Simulation summary

Ge13C [I-4m2], -1% biaxial strain in the (001) plane
functional: AM05
density of states within about 0.4 eV of the Fermi energy: 0.081 states/eV per atom

Ni3Pd [Fmmm]
functional: optPBE-vdW
density of states within about 0.4 eV of the Fermi energy: 1.553 states/eV per atom
DOS spin polarization near E_F: -64.85 %
maximum spin magnetic moment on a single atom: 0.706 Bohr magnetons

In7N3As3Sb [Imm2], -2.4% uniaxial strain along [001]
functional: PBEsol
density of states within about 0.4 eV of the Fermi energy: 0.155 states/eV per atom
strain energy: 1.417 meV atom⁻¹
uniaxial tensile stress (negative in compression): -0.842 GPa

Sr3ZrAl2O9 [P-3m1]
functional: HSEsol
density of states within about 0.4 eV of the Fermi energy: 0.383 states/eV per atom

TiIr [Cmmm]
functional: r2SCAN
density of states within about 0.4 eV of the Fermi energy: 0.660 states/eV per atom

Zr4CuGa [I422]
functional: HSE06
density of states within about 0.4 eV of the Fermi energy: 0.693 states/eV per atom

2H-Ag
functional: optB88-vdW
density of states within about 0.4 eV of the Fermi energy: 0.285 states/eV per atom

Sr2Pd2Au2SiGe3 [C2]
functional: vdW-DF
density of states within about 0.4 eV of the Fermi energy: 0.437 states/eV per atom

Sc4As3Te [Cmmm]
functional: LDA
density of states within about 0.4 eV of the Fermi energy: 0.295 states/eV per atom

La2Pt4Zn3Ag [C222]
functional: HSE06
density of states within about 0.4 eV of the Fermi energy: 0.353 states/eV per atom
max. Γ phonon freq. (computed cell): 189.1 1/cm
E_mix (ref. LaPt2Zn2 and LaPt2Ag2, both I4/mmm): 2.565 meV atom⁻¹

Ba4InGa5Si2 [Imm2]
functional: PBEsol
density of states within about 0.4 eV of the Fermi energy: 0.581 states/eV per atom

SnHfV2S8 [P2/m]
functional: BEEF-vdW
density of states within about 0.4 eV of the Fermi energy: 0.532 states/eV per atom
DOS spin polarization near E_F: 72.07 %
maximum spin magnetic moment on a single atom: 1.184 Bohr magnetons

Sr2Mg2HfScPt4 [C222]
functional: PBEsol+SOC
density of states within about 0.4 eV of the Fermi energy: 0.541 states/eV per atom

ScAl3AsS3 [Immm]
functional: optB86b-vdW
density of states within about 0.4 eV of the Fermi energy: 0.514 states/eV per atom

NbW3O8 [R3m]
functional: HSE06+D3(BJ)
density of states within about 0.4 eV of the Fermi energy: 0.082 states/eV per atom

Zn3Ga [P-1]
functional: optB86b-vdW
density of states within about 0.4 eV of the Fermi energy: 0.269 states/eV per atom